First-principles data

crystal; case; theory; remark; result
fluorinated α-Al2O3(0001), with 5.1 terminal F and 5.1 bridging F per nm²; "surface Al atom (bonded to 5 O and F; 3.2 Å below the surface's top heavy atom; one of 14 alike)"; HSE06 ΔSCF on r²SCAN+rVV10 geometries; "its lab check passed, but had no case like this; its calibration, in a metal, may not carry over"; Al 2p3/2 ionization potential (IP, relative to vacuum, aligned to one experimental line) 82.58 eV
clean (110)-oriented NiAl surface; Al atom (bonded to C and 2 Cl, and to Ni of the surface) of intact adsorbed AlMeCl2, θ = 1.08 nm⁻²; PBEsol ΔSCF on r²SCAN+rVV10 geometries; "its lab check passed, but had no case like this; its calibration, in a metal, may not carry over"; E_B(Al 2p3/2) (E_F = 0, calibrated to one experimental line) 73.25 eV
clean (110)-oriented RuAl surface; "surface Al atom (bonded to 6 Ru and 4 Al, and to Cl of the adsorbate; 0.1 Å below the adsorbate-free surface's top heavy atom) beside intact adsorbed WCl6, θ = 1.00 nm⁻²"; PBEsol ΔSCF on r²SCAN+rVV10 geometries; "its lab check passed, but had no case like this; its calibration, in a metal, may not carry over; at best metastable, as a reacted form is lower"; E_B(Al 2p3/2) (E_F = 0, calibrated to one experimental line) 72.22 eV
dried amorphous SiO2, with strained, exposed Si and 1.4 free OH per nm²; "Al atom (in AlCl2; bonded to 2 Cl, and to 2 O of the surface) of reacted AlCl3 (split into AlCl2 (on O) and Cl (on Si)), coverage 0.69 per nm²"; HSE06 ΔSCF on r²SCAN+rVV10 geometries; "its lab check passed, but had no case like this; one small patch, and a learned potential made the glass; the surface is metastable, as it has a lower form; its calibration, in a metal, may not carry over; other products may be lower"; Al 2p3/2 core ionization energy (relative to the vacuum level of the surface with no adsorbate, calibrated using one experimental peak) 80.81 eV
clean (10-10)-oriented AlN surface; "surface Al atom (bonded to 3 N, and to C of the adsorbate; level with the adsorbate-free surface's top heavy atom) beside reacted AlMe3 (split into C2H6Al (on Al and N) and CH3 (on Al)), θ = 1.08 nm⁻²"; HSE06 ΔSCF on r²SCAN+rVV10 geometries; "its lab check passed, but had no case like this; its calibration, in a metal, may not carry over; other products may be lower"; Al 2p3/2 core ionization energy (relative to the vacuum level of the surface with no adsorbate, calibrated using one experimental peak) 78.21 eV
bare Mo(110); "Al atom (in C4H10AlO; bonded to O and C, and to 2 Mo of the surface) of reacted AlMe2(OiPr) (split into C4H10AlO (on Mo) and CH3 (on Mo)), coverage 0.89 per nm²"; r²SCAN ΔSCF on r²SCAN+rVV10 geometries; "its lab check passed, but had no case like this; its calibration, in a metal, may not carry over; other products may be lower"; E_B(Al 2p3/2) (E_F = 0, calibrated to one experimental line) 72.53 eV
Ru(0001) (clean surface); "Al atom (in CH3AlCl; bonded to C and Cl, and to 3 Ru of the surface) of reacted AlMeCl2 (split into CH3AlCl (on Ru) and Cl (on Ru)), θ = 0.99 nm⁻²"; RPBE ΔSCF on r²SCAN+rVV10 geometries; "its lab check passed, but had no case like this; its calibration, in a metal, may not carry over; other products may be lower"; E_B(Al 2p3/2) (E_F = 0, calibrated to one experimental line) 72.48 eV
Al(111) (clean surface); "surface Al atom (bonded to 9 Al, and to O of the adsorbate; 0.2 Å above the adsorbate-free surface's top heavy atom; one of 3 alike) beside intact adsorbed O3, θ = 0.91 nm⁻²"; r²SCAN ΔSCF on r²SCAN+rVV10 geometries; "its lab check passed, but had no case like this; at best metastable, as a reacted form is lower"; "E_B(Al 2p3/2) (E_F = 0, calibrated to one experimental line) 72.82 eV; XPS chemical shift of Al 2p3/2 from the substrate component 0.17 eV; Al 2p3/2 BE shift from the substrate line (initial-state part only) 0.04 eV; ΔBE_final(Al 2p3/2) vs. substrate peak 0.13 eV"